Calculated properties

| Formula | Space group | System | Theory | Remark | Result |
|---|---|---|---|---|---|
| wurtzite ZnO | P63mc | Cu on Zn's site next to a vacancy of O, net spin 0 μB at charge +1 and 1 μB at charge 0 | HISS | a lower electronic state was found; one charge is never the lowest (negative U); one vibration describes it poorly; from an extrapolated curve; such values missed their lab check | Huang Rhys factor (charge 0, from the geometry of charge +1) 150 |
| N vacancy near the interface of a Si3N4 layer on the polar faces of GaN | - | interface 2 (Si3N4 on N-polar GaN(000-1)), 6.0 Å into the GaN | TASK | one site in one model; shallow levels aren't counted | stable charge with the Fermi level at the VBM of GaN 1 e; stable charge with the Fermi level at the CBM of GaN -1 e |
| the aqueous oxidation of the Ge-Si bond of Ge(OH)2-Si on an edge of a ten-atom cage cut from silicon and capped with H, as on a (100) face, with Si elsewhere (a cluster model of SiGe) by HO2⁻ | - | 3 further explicit waters, etchant at 1 mol/L, multistep oxidation | ωB97M-V/C-PCM//B3LYP-D4 | this method missed its lab check | Gibbs energy of the reactant complex relative to the separated reactants (25 °C) -4.4 kJ/mol; Gibbs energy of the first transition state relative to the separated reactants (Si-O forms, 25 °C) 19.1 kJ/mol; Gibbs energy of the intermediate relative to the separated reactants (with the bond whole, 25 °C) -21.5 kJ/mol; Gibbs energy of the second transition state relative to the separated reactants (Ge-O forms, Ge-Si breaks and O-O breaks, 25 °C) 2.3 kJ/mol; Gibbs energy of the product complex relative to the separated reactants (25 °C) -435.2 kJ/mol |
| ordered Hf0.5Zr0.5O2 | #7 | strontium substituting for hafnium paired with tungsten substituting for hafnium (Sr_Hf–W_Hf), polar orthorhombic phase, Hf and Zr in alternate (001) planes, charge +1, spin 1/2, about C1 symmetry, nucleus: W with 7 O at 1.77 to 2.30 Å, part of the defect, 3.77 Å from the atom with the most spin | DD-PBE0 on HSE06 geometries | this charge is never the stable one | net spin on the atom (in its Voronoi cell) -0.001 electrons |
| surface-bound acetylacetonato ligands on Al-terminated Ni2Al3 (10-11) | - | 1.21 nm² cell, acac: acetylacetonate | rev-vdW-DF2 | not checked against measurements | mean formation energy per adsorbate (0.8 per nm², against CH4(g), H2O(g) and H2(g)) 2.10 eV; mean formation energy per adsorbate (1.7 per nm², against CH4(g), H2O(g) and H2(g)) 2.09 eV; mean formation energy per adsorbate (2.5 per nm², against CH4(g), H2O(g) and H2(g)) 2.19 eV; mean formation energy per adsorbate (3.3 per nm², against CH4(g), H2O(g) and H2(g)) 2.59 eV |
| amorphous In-Ga-Zn oxide (In:Ga:Zn = 1:4:1) | - | O atom (of a hydroxyl; neighbours Zn at 1.96 Å (which has 4 O), Ga at 2.12 Å (5 O), In at 2.52 Å (6 O); H at 0.961 Å; 0.96 Å from the defect) at interstitial H (charge -1; as a hydroxyl; nearest metals Ga at 2.4 Å, Zn at 2.4 Å, Ga at 2.5 Å, Ga at 2.5 Å and In at 2.8 Å) | r2SCAN meta-GGA | not checked against measurements; a learned potential made the glass; metals trap two of the electrons, and in HSE06 such forms are almost never as stable as charge +1; without the cell's charged background, about 0.2 eV higher per unit of positive charge; with the core hole its sign may differ | initial-state O 1s binding-energy shift (relative to its element's mean in the defect-free film) -0.04 eV; initial-state O 1s binding-energy shift (relative to the same atom without the defect) 0.23 eV |
| amorphous In-Zn-O with In:Zn = 1:5 | - | O atom (bonded to 2 In and 2 Zn; 3.79 Å from the defect) at an O vacancy (charge 0; the missing O was bonded to 1 In and 3 Zn; nearest metals Zn at 1.5 Å, Zn at 2.0 Å, Zn at 2.4 Å, In at 2.5 Å and Zn at 3.1 Å) | r2SCAN meta-GGA | such values missed their lab check; a learned potential made the glass | quadrupole coupling C_Q of ¹⁷O 2.04 MHz; field-gradient asymmetry η 0.81 |
| wurtzite AlN | - | boron substituting for aluminum paired with an aluminum monovacancy (B_Al–V_Al), -1 charge state, S = 1, near-C1 symmetry | PBEsol on HSE06 geometries | - | net spin on all the Al atoms 0.05 electrons; net spin on all the B atoms -0.01 electrons; net spin on all the N atoms 1.96 electrons |
| aqueous cleavage of the Si-Si bond of Si(OH)3-SiH2CH3 (a cluster model of carbon-doped silicon) by HF | - | 3 additional explicit H₂O, etchant at 1 mol L⁻¹, alternative pathway (associative) rather than the lowest found | r2SCAN-D4/SMD//B3LYP-D4 | this method missed its lab check | Gibbs energy barrier at 25 °C (largest rise from the reactants or any minimum reached first) 112.4 kJ/mol |
| (2×1) phase of Cl-capped Si(001) | - | reaction P(SiH3)3(g) + Cl* → P(SiH3)2* + SiH3Cl(g) (exchange with a surface group; the two bonds swap partners) at a surface Si atom, simulation box cross-sectional area: 2.36 nm2 | rev-vdW-DF2//r2SCAN+rVV10 | not checked against measurements | activation barrier (from the adsorbed state) 1.18 eV; transition-state energy (relative to the separated reactants) 0.83 eV; reverse barrier (from the adsorbed products) 0.62 eV |
| monoclinic ZrO2 | - | hafnium substituting for zirconium paired with silicon substituting for zirconium (Hf_Zr–Si_Zr), charge 0, C1 symmetry, local vibrational mode: the 2nd highest of 3 | RPBE at r2SCAN's lattice | its lab check passed, but had no case like this; the structure may be metastable in r2SCAN; may lie within the host's longitudinal optical band | harmonic wavenumber 823 cm-1 |
| fourth transition state in the aqueous cleavage of the Si-O bond of Si(OH)3-OH by water (helped by HF) | - | 3 further explicit waters, etchant at 1 mol/L, associative path; at this point: Si-O breaks and H transfer | ωB97M-V/SMD//B3LYP-D4 | - | Si-O Wiberg bond order (bond to the leaving group) 0.22; intrinsic atomic orbital charge on the central Si 1.91 e; intrinsic atomic orbital charge on the leaving O -0.74 e |
| the reaction SiCl2I2* → SiCl2I* + I* on Ni/Si-terminated NiSi(010) (axes b < a < c) | - | - | harmonic transition-state theory on RPBE//rev-vdW-DF2 | - | log10 of the backward rate constant in s⁻¹ (300 °C, per site at unit coverages) 0.0; log10 of the reaction probability per collision from the gas (300 °C) -9.2 |
| SiH3(NMe2) adsorbed on bare anatase TiO2(001) | - | non-dissociative adsorption, θ = 0.78 nm⁻² | RPBE-D3//r2SCAN+rVV10 | not checked against measurements; the real surface's reconstruction is left out; the surface is metastable, as it has a lower form | adsorption energy (negative if bound) -1.80 eV |
| amorphous In-Zn-O with In:Zn = 2:1 | - | H atom (neighbours Zn at 1.65 Å (which has 4 O); nearest O at 2.48 and 2.65 Å; H at 1.49 Å) at two interstitial H from a split H2 (charge 0; as one H on metal and a hydroxyl; the metals nearest to either H are Zn at 1.6 Å, Zn at 2.4 Å, In at 2.5 Å, Zn at 2.6 Å and In at 2.7 Å) | r2SCAN meta-GGA | such values missed their lab check, which had only other elements; a learned potential made the glass | quadrupole coupling C_Q of ²H 0.042 MHz; field-gradient asymmetry η 0.34 |
| uncovered (0001) face of ruthenium | - | band of the antisymmetric Ru-N stretch of NH bonded to three Ru (2 modes per cell) at the reacting site after the step NH2* → NH* + H* (earlier: NH2 is adsorbed alone), computational cell 1.0 nm² in area | r2SCAN+rVV10 | such values missed their lab check in r2SCAN+rVV10; the product may have lower forms | harmonic wavenumber (intensity-weighted mean) 466 cm-1; harmonic wavenumber with D in place of H 424 cm-1 |